Computed values

With HSE06+D3, we obtain for Co3Si4O10F2 (P-1) (remark: near a switch in D3) a HSE06 bulk modulus of 85 GPa, a HSE06 shear modulus G of 30 GPa and a Young's modulus calculated with HSE06 of 80 GPa.
With r2SCAN+rVV10, we obtain for SiTeO5 (Pnma) a crystal density of 4.87 g/cc, a signed distance to the hull of all other phases (positive above) of 16 meV atom⁻¹ and a cohesive energy E_c of 4.95 eV per atom.
Calculations on CeBN (Cmcm) with r2SCAN yield a bulk modulus B of 156 GPa.
Calculations on Zr2WSe7 (C2) with r2SCAN+rVV10 yield an average volume per atom of 25.5 A^3/atom.
With r2SCAN, we obtain for Ga5Ge3 (Cmcm) a magnetic moment per atom of 0.00 μB/atom.
With r2SCAN, we obtain for LiMgVO4 (Cmcm) a shear modulus of 61 GPa and a Young's modulus E of 152 GPa.
Calculations on FeInHf2O6 (Ibca) with r2SCAN+U (remark: the magnetic order is undecided) yield a magnetic moment per atom of 0.00 μB/atom.
Calculations on FeTe4 (P21/c) with r2SCAN+rVV10 yield a maximum local moment m_max of 2.06 Bohr magnetons, a saturation magnetic polarisation J_s of 0.00 T, an absolute DOS spin polarization at E_F of 0.00 % and a min(E_non-FM) − E_FM of -34 meV per magnetic atom.